Computed values

Calculations on the Ba-W pair (Ba_Hf–W_Hf) in monoclinic hafnium oxide in P2₁/c (in the q = 0 charge state) with DFT-r2SCAN yield a Bader charge of one Hf atom 4.4 Å from the defect center of 2.65 e.